First-principles data

formula, system, method, remark, ETS relative to the separated reactants [eV], activation energy Ea referenced to the adsorbed state [eV]
bare W(110), "reaction AlCl3 → AlCl3* (between the inhibitors) at a full inhibitor layer of butanethiol (bound by BuSH → C4H9S* + ½ H2; 6.1 per nm²), less one molecule per cell,, 1.48 nm² cell", rev-vdW-DF2//r2SCAN+rVV10, "not checked against measurements; the inhibitors move aside, over an unknown barrier; the reference layer relaxed to a lower form; the top may be a constrained point on the way into the layer", 0.48, 0.89